Simulation summary

r²SCAN+rVV10 gives an orthorhombic (Pca2_1) HfO2(001) ferroelectric capacitor with Ti-terminated TiC(111) electrodes at zero bias (8-cation-layer single-domain film, rock-salt TiC electrodes strained to match it, atomically abrupt interfaces, polarization relative to the cubic fluorite phase, layers counted from the interface at the tail of the polarization vector) (remark: not checked against measurements; the film became distorted at an interface) a N(E_F) in cation plane 1 of 0.22 per eV per cation, a N(E_F) in cation plane 2 of 0.013 per eV per cation, a N(E_F) in cation plane 3 of 0.0018 per eV per cation, a N(E_F) in cation plane 4 of 0.00030 per eV per cation, a N(E_F) in cation plane 5 of 0.0014 per eV per cation and a N(E_F) in cation plane 6 of 0.020 per eV per cation.
r²SCAN ΔSCF on r²SCAN+rVV10 geometries predicts that an N atom (in a molecule with no bond to the surface; bonded to 2 C and Ta; N-C 1.45 Å, N-Ta 1.98 Å) of intact adsorbed Ta(NMe2)5 on surface-hydroxylated (0001) α-Al2O3 (areal density of bridging OH = 15.3 nm⁻²) (coverage 0.73 × 10¹⁴ cm⁻²) (remark: its lab check passed, but had no case like this) has a N 1s binding energy (referenced to the vacuum level of the adsorbate-free surface, calibrated to one measured line) of 402.74 eV.